Simulation summary

When the (101) surface of Ru4FeIr4 (space group I4/mmm) (3.4 Å film) is calculated with r²SCAN (remark: doubtful), the work function is 4.8 eV.